First-principles data

Within HSE06, Zr₂Al in I4/mcm is found to have an atomic volume of 21.0 Å3/atom.
Within PBEsol, Zr₂AlC in P6₃/mmc (on the lattice of Nb2AlC) is found to have a density of electronic states g(E) within roughly 0.2 eV on either side of the Fermi level of 0.650 states/eV per atom.
Within HSE06, Cs₂CdH₄ in I4/mmm is found to have a calculated bandgap energy of 2.66 eV.
Au₂CdZn₃AlGaS₈ in P1 was studied in MACE-MPA-0 (machine-learned potential) (remark: without LO-TO splitting), where its maximum zone-center phonon frequency (no LO-TO splitting) equals 420 cm^-1.